Task: estimate the r²SCAN result for MgMoO [P4/nmm].
Answer: total magnetic moment per atom 0.00 μ_B/atom

Q: What does r2SCAN+U+rVV10 give for SnVF4 (tin vanadium fluoride) [C2/c, monoclinic] (remark: the magnetic order is undecided)?
A: The total magnetic moment per atom is 0.50 μ_B/atom.

Task: estimate the r²SCAN result for CdCr2SeS3 [Imm2].
Answer: total magnetic moment per atom 0.86 μ_B/atom

Task: estimate the r²SCAN result for NiInGe (nickel indium germanide) [Pbcm, orthorhombic].
Answer: total magnetic moment per atom 0.00 μ_B/atom